Calculated properties

Crystal & Space group & Method & Calculated bandgap energy [eV] & experiment \\
\hline
monoclinic Zr2Se3S3 & Pm, monoclinic & HSE06 hybrid DFT & 1.36 & - \\
α-TeO2 & - & HSE06 hybrid DFT & 4.16 & optical gap 3.75 eV (α) \\
rhombohedral CaSn4Te5 & R-3m, rhombohedral & HSE06 hybrid DFT & 0.57 & - \\
monoclinic CaBiS2I & C2/m, monoclinic & HSE06 hybrid DFT & 2.34 & - \\
Li10Mg4O9 & P42/nmc & DD-r2SCANH & 7.66 & - \\
higher manganese silicide Mn4Si7 & - & HSE06 hybrid DFT & 0.94 & band gap 0.6 eV (from intrinsic conduction above 500 C, compositions MnSi1.73 to MnSi1.75) \\
rhombohedral CuGeAsS & R3m, rhombohedral & r2SCAN meta-GGA & 0.00 & - \\
triclinic Lu4Hf3O12 & P-1, triclinic & HSE06 hybrid DFT & 6.14 & - \\